Computed values

compound; system; theory; remark; segregation energy from a substitutional site in bulk Al3Sc (negative if bound) (most stable site) [eV]
Ti_Sc substitutional defect at the Σ3 (112)[1-10] symmetric tilt GB in Al3Sc (L1_2); one solute atom per 1.64 nm²; RPBE; not checked against measurements; -0.41